Q: What does HSE06+D3 give for Y2Po2Te (R-3m)?
A: The calculated smallest direct band-gap energy E_g,dir is 1.61 eV, the volumetric mass density is 7.19 g/cm3 and the E_hull (compound itself excluded from the hull) is 71 meV atom⁻¹.

Q: What does DFT (PBE) give for Sn6NiLu2 (Cmmm)?
A: The total magnetic moment per atom is 0.0 Bohr magnetons per atom.